## Hg4S2SeTe (space group I-4, tetragonal)
optB88-vdW results
formation energy: -0.13 eV per atom

## InCu2Pt (space group I-4m2, tetragonal)
DFT (LDA) results
formation energy: -0.23 eV per atom

## Ti2CuSb2P (space group Cm, monoclinic)
hybrid DFT (HSE06) results
formation energy: -0.39 eV per atom

## Al3CuAg2 (space group P-3m1, trigonal)
hybrid DFT (HSE06) results
formation energy: 0.03 eV per atom

## CsCl-type IrTi
hybrid DFT (HSE06) results
formation energy: -0.85 eV per atom

## Pt3Mo (space group Pmmn, orthorhombic)
SevenNet-0 (machine-learned potential) results
formation energy: -0.37 eV per atom

## RhSn2Cu9 (space group Immm, orthorhombic)
SG4 results
formation energy: -0.01 eV per atom

## Rb3Sc3Te4Se2 (space group C2/m)
DFT (LDA) results
remark: doubtful: it includes the strain energy of another functional's geometry
formation energy: -1.36 eV per atom

## Pt2RuSc3 (space group P4/mmm, tetragonal)
hybrid DFT (HSE06) results
remark: doubtful: it includes the strain energy of another functional's geometry
formation energy: -1.24 eV per atom

## Zn3Cd2S4Se (space group R3m, rhombohedral)
PET-OMAD-S (machine-learned potential) results
formation energy: -0.70 eV per atom

## TaSi3CGe3 (space group R3m)
DFT-PBEsol results
formation energy: 0.23 eV per atom

## PtCuO3 (space group R-3, rhombohedral)
DFT (r2SCAN) results
formation energy: -0.57 eV per atom